{"compound": "Hf2PdCu3Al2", "space_group": "P3m1, No. 156", "method": "r2SCAN meta-GGA", "interband ε_2 averaged over 800–2500 nm": 29}
{"compound": "Ni5Ga3Sn2", "space_group": "Cmcm, No. 63", "method": "r2SCAN meta-GGA", "interband ε_2 averaged over 800–2500 nm": 30}